Within DFT (r2SCAN), an In atom (neighbours O at 2.09, 2.12, 2.20, 2.20, 2.27 and 2.29 Å; nearest metal Ga at 3.05 Å; 3.47 Å from the defect) at an O vacancy holding one H (charge 0; as H on metal; the missing O was bonded to 1 In, 1 Ga and 2 Zn; nearest metals Ga at 1.9 Å, Zn at 2.4 Å, Zn at 2.5 Å, In at 2.9 Å and Ga at 3.4 Å) in amorphous InGaZnO4 generated with a cooling rate of 270 K/ps (remark: a learned potential made the glass; this form is never the stable one in HSE06) is found to have a s contribution to the local spin moment in the PAW sphere of 0.003 electrons, a np↑ − np↓ within the atomic PAW sphere of 0.003 electrons and a local d spin magnetization in the PAW sphere of 0.001 electrons. Within DFT (r2SCAN), Ru on Al's site in Al3Zr (I4/mmm) (the 4d Al site, D023 structure) (remark: not checked against measurements) is found to have a formation energy above that of the most favorable Ru site, at the Al-rich extreme where the formation energy of a native defect falls to zero of 1.72 eV, a formation energy above that of the most favorable Ru site, at the Zr-rich extreme where the formation energy of a native defect falls to zero of 0.00 eV and a relative formation energy of Ru (most stable site = 0) at chemical potentials midway between the two limits of 0.00 eV. Within rev-vdW-DF2//r2SCAN+rVV10, the reaction N-H* + EtI → N-C2H5* + HI (EtI = iodoethane) on a-Si3N4 with an areal density of 4.3 per nm² for NH2 and 4.3 per nm² for NH (1.16 nm² of surface per supercell) (remark: not checked against measurements; its edge-sharing tetrahedra may be unusually reactive; one patch of a glass that a learned potential made; the slab has a lower form) is found to have a reaction energy including product desorption, relative to the separated reactants of 0.22 eV. Within r2SCAN+rVV10, the reaction Hf(NMe2)4 → C8H23HfN4* + H* (by C-H scission; Hf(NMe2)4 = tetrakis(dimethylamido)hafnium) on pristine Si–Co–Si trilayer-terminated CoSi2(111) (1.10 nm² of surface per supercell) (remark: not checked against measurements) is found to have an energy of the adsorbed products relative to the separated reactants of -2.96 eV.